First-principles data

## BPSG with an atomic ratio B:P:Si = 3:2:14 (modeled as Si28B6P4O75), reaction Si-O + HBr → Si-Br + H-O of one molecule with one Si-O bond, at one 1.62 Å bond picked for a low transition state, with the attacked Si bonded to 4 O, and the leaving O to 2 Si at an angle of 137° to the bond
rev-vdW-DF2 on r2SCAN+rVV10 geometries results
remark: barely checked against measurements; the glass is a bond-switching model; probably about 0.2 eV too low, to judge by coupled cluster on molecules
ΔE‡ (relative to the separated gas molecule and glass): 0.83 eV
barrier to reaction from the molecule's energetically most favourable state beside the bond: 1.22 eV

## hydrogenated amorphous silicon carbide (SiC:H) with 42% H (modelled as Si40C44H60), reaction Si-Si + H2S → Si-SH + H-Si of one molecule with one Si-Si bond, at one 2.39 Å bond picked as typical, with the attacked Si bonded to 1 H, 2 C and 1 Si, and the leaving Si to 2 C and 2 Si at angles of 95°, 115° and 130° to the bond
r2SCAN on r2SCAN+rVV10 geometries results
remark: barely checked against measurements; the glass is a bond-switching model; other bonds change too; probably about 0.2 eV too low, to judge by coupled cluster on molecules
ΔE‡ (relative to the separated gas molecule and glass): 3.31 eV
barrier to reaction from the molecule's energetically most favourable state beside the bond: 2.61 eV

## dried amorphous SiO2, with strained, exposed Si and 1.4 free OH per nm², reaction O-H* + InMe3 → O-InMe2* + CH4 (first ligand exchange), 1.45 nm² cell
HSE06-D3(BJ)//r2SCAN+rVV10 with a CCSD(T) cluster correction results
remark: r2SCAN+rVV10 missed its lab check on barriers; one patch of a glass that a learned potential made
ΔETS (vs. separated reactants): -0.26 eV
E(TS) − E(adsorbed products): 1.65 eV